Simulation summary

clean nickel (111) surface, ordered monolayer of the thiol C8H18S (R-SH → RS* + ½ H2, R = octyl), molecular coverage 5.5 nm⁻², 2 per periodic cell; r²SCAN+rVV10 on rev-vdW-DF2 geometries (remark: not checked against measurements); reaction energy per molecule (from the uncoated surface and the gas, negative if favourable): -2.43 eV; work function of the uncoated surface: 5.02 eV
uncoated NiAl(110) substrate, ordered monolayer of the carboxylic acid C13H10O2 (R-COOH → RCOO* + ½ H2, R = biphenyl-4-yl), molecular coverage 3.46 nm⁻², 2 per periodic cell; r²SCAN+rVV10 on rev-vdW-DF2 geometries (remark: not checked against measurements); reaction energy per molecule (from the uncoated surface and the gas, negative if favourable): -2.11 eV; work function of the uncoated surface: 4.86 eV
4H-SiC (0001) bearing a single OH on each uppermost Si atom, ordered monolayer of the silanetriol C12H25F3O3Si (O-H* + R-Si(OH)3 → O-Si(OH)2R* + H2O, R = 12,12,12-trifluorododecyl), molecular coverage 4.88 nm⁻², 2 per periodic cell; BEEF-vdW on rev-vdW-DF2 geometries (remark: not checked against measurements; on the hexagonally stacked one of this polytype's two terraces; the silanes aren't cross-linked); reaction energy per molecule (from the uncoated surface and the gas, negative if favourable): 0.15 eV
uncoated TiN(100) substrate, ordered monolayer of the phosphonic acid C11H26NO3P (R-PO(OH)2 → RPO3H* + ½ H2, R = 11-aminoundecyl), molecular coverage 4.48 nm⁻², 2 per periodic cell; optB88-vdW on rev-vdW-DF2 geometries (remark: not checked against measurements); reaction energy per molecule (from the uncoated surface and the gas, negative if favourable): -4.66 eV
clean aluminum (111) surface, ordered monolayer of the thiol C2H6S (R-SH → RS* + ½ H2, R = ethyl), molecular coverage 4.15 nm⁻², 2 per periodic cell; BEEF-vdW on rev-vdW-DF2 geometries (remark: not checked against measurements; a thicker slab binds a little more weakly); reaction energy per molecule (from the uncoated surface and the gas, negative if favourable): -1.07 eV
bare rutile SnO2(110), ordered monolayer of the phosphonic acid C11H23O3P (R-PO(OH)2 → RPO3H* + H*, R = undec-10-enyl, H* on a surface anion), 2.33 molecules per nm², 1 per cell; optB88-vdW on rev-vdW-DF2 geometries (remark: not checked against measurements; sensitive to the slab's thickness; protons moved, so the layer isn't quite the equation's product); reaction energy per molecule (from the uncoated surface and the gas, negative if favourable): -4.87 eV
clean wz-ZnO(10-10) surface, ordered monolayer of the alcohol C18H38O (R-OH → RO* + H*, R = octadecyl, H* on a surface anion), molecular coverage 3.98 nm⁻², 2 per periodic cell; BEEF-vdW on rev-vdW-DF2 geometries (remark: not checked against measurements; protons moved, so the layer isn't quite the equation's product); reaction energy per molecule (from the uncoated surface and the gas, negative if favourable): -2.25 eV
clean tantalum (110) surface, ordered monolayer of the phosphonic acid C6H7O3P (R-PO(OH)2 → RPO3* + H2, R = phenyl), molecular coverage 3.72 nm⁻², 2 per periodic cell; optB88-vdW on rev-vdW-DF2 geometries (remark: not checked against measurements); reaction energy per molecule (from the uncoated surface and the gas, negative if favourable): -4.61 eV
bare anatase TiO2(101), ordered monolayer of the carboxylic acid C7H5F9O2 (R-COOH → RCOO* + H*, R = 1H,1H,2H,2H-perfluorohexyl, H* on a surface anion), 2.58 molecules per nm², 1 per cell; r²SCAN+rVV10 on rev-vdW-DF2 geometries (remark: not checked against measurements); reaction energy per molecule (from the uncoated surface and the gas, negative if favourable): -2.04 eV
uncoated RuAl(110) substrate, ordered monolayer of the phosphonic acid C7H9O3P (R-PO(OH)2 → RPO3H* + ½ H2, R = benzyl), molecular coverage 3.99 nm⁻², 2 per periodic cell; r²SCAN+rVV10 on rev-vdW-DF2 geometries (remark: not checked against measurements; r2SCAN+rVV10's magnetism here may be an artefact); reaction energy per molecule (from the uncoated surface and the gas, negative if favourable): -2.41 eV; work function of the uncoated surface: 4.81 eV
bare Cu(100), ordered monolayer of the phosphonic acid C12H24F3O3P (R-PO(OH)2 → RPO3H* + ½ H2, R = 12,12,12-trifluorododecyl), 3.16 molecules per nm², 1 per cell; BEEF-vdW on rev-vdW-DF2 geometries (remark: not checked against measurements); reaction energy per molecule (from the uncoated surface and the gas, negative if favourable): -2.05 eV; work function of the uncoated surface: 4.73 eV
hydroxylated monoclinic ZrO2(-111) with 4.5 bridging OH per nm², ordered monolayer of the aminosilane C8H21NSi (O-H* + R-SiMe2(NMe2) → O-SiMe2R* + HNMe2, R = butyl), molecular coverage 2.25 nm⁻², 1 per periodic cell; rev-vdW-DF2 (remark: not checked against measurements; includes a rearrangement of the surface); reaction energy per molecule (from the uncoated surface and the gas, negative if favourable): -1.12 eV; reaction energy per area (from the uncoated surface and the gas, negative if favourable): -2.5 eV/nm²